DFT results

Task: estimate the hybrid DFT (HSE06) result for Hf0.5Zr0.5O2:Lu (Pca2₁, 12.5% cation-site substitution, 3.12% of O sites vacant for charge balance) (stress-free, one quasi-random Hf14Zr14Lu4O62 cell, single domain, axis 1 the long one and 3 along the polarization as counted from fluorite) (remark: not checked against measurements; functionals disagree widely).
Answer: piezoelectric coefficient d33 -0.2 pm/V and d33,f of a substrate-clamped film along the c axis -0.77 pm/V